Calculated properties

With RPBE on rescaled r2SCAN geometries, we obtain for a freestanding nanowire (growth direction [100], diameter 0.46 nm) of rhodium silicide [P2₁3, No. 198] (6 atoms per repeat, as Rh3Si3) (remark: partly reconstructed from the ideal cut) a density of states at the Fermi level of 0.562 states/(eV atom). With r2SCAN on PBEsol geometries, we obtain for a random distribution of palladium vacancies in palladium silicide [P-62m, No. 189] (12.2 per 100 lattice sites, or 18% of the Pd sites) (remark: a cell changed shape, which a film might not allow) a density of states at the Fermi level of 0.22 states/(eV atom).